{"formula": "Hf3TaC4", "sg": "P4/mmm", "xc": "DFT-PBEsol", "heat of formation [eV per atom]": -0.94}